Simulation summary

amorphous Al2O3 with 7.2 OH per nm², reaction Mo(CO)6 → Mo(CO)5* + CO at a full inhibitor layer of CF3COOH (bound by CF3COOH + OH* → C2O2F3* + H2O; 3.6 per nm²), less one molecule per cell,, 1.11 nm² cell, gas at 10 Pa by transition-state theory on ωB97M-V//r2SCAN+rVV10 (remark: not checked against measurements; one patch of a glass that a learned potential made; the slab has a lower form; with estimated vibrations) → log10 of the net rate per site in s⁻¹, ignoring competing reactions (150 °C) -7.6, log10 of the net rate per site in s⁻¹, ignoring competing reactions (250 °C) -5.8, log10 of the net rate per site in s⁻¹, ignoring competing reactions (350 °C) -4.8
second intermediate in the aqueous cleavage of the Si-N bond of Si(NH2)2(OH)-N(SiH3)2 (a cluster model of silicon nitride) by HF with H3O⁺, 3 further explicit waters, etchant at 1 mol/L, its parts already together, associative path; at this point: adduct by B3LYP-D4/C-PCM → Si-N distance (bond to the leaving group) 1.736 Å, Si-F distance (new bond) 1.641 Å, angle between the new bond and the bond to the leaving group 115 degrees
uncovered (0001) face of ruthenium, surface Ru atom (bonded to 9 Ru, and to C of the adsorbate; level with the adsorbate-free surface's top heavy atom; one of 3 alike) beside reacted Hf(MeCp)2Me(OMe) (split into C13H17HfO (on Ru) and CH3 (on Ru)), coverage 0.63 per nm² by r2SCAN+rVV10 (remark: other products may be lower) → shortest bond length Ru-Ru 2.60 Å, longest bond length Ru-Ru 2.73 Å, bond length Ru-C (to the adsorbate) 2.28 Å
H-passivated Si(110) with a single H bonded to every outermost Si atom, reaction Si-H* + BuSH → Si-SBu* + H2 (BuSH = butanethiol), 1.25 nm² cell, gas at 10 Pa by transition-state theory on HSE06-D3(BJ)//r2SCAN+rVV10 (remark: r2SCAN+rVV10 missed its lab check on sticking probabilities; with estimated vibrations) → Arrhenius activation energy of the reaction from the adsorbed state (250 °C) 1.73 eV, log10 of the rate constant of the reaction from the adsorbed state in s⁻¹ (250 °C) -4.8, log10 of the reverse rate constant in s⁻¹ (250 °C) -7.3, log10 of the reaction probability per collision (250 °C) -17.8